crystal; symmetry; system; theory; length of the most stretched Ce–O bond at 17.5% shear strain [Å]; length of the most stretched Ce–O bond at 21% shear strain [Å]
CeO2; Fm-3m; fluorite-type structure, in shear on (001) along [110], other stresses relaxed; r2SCAN meta-GGA; 2.562; 2.612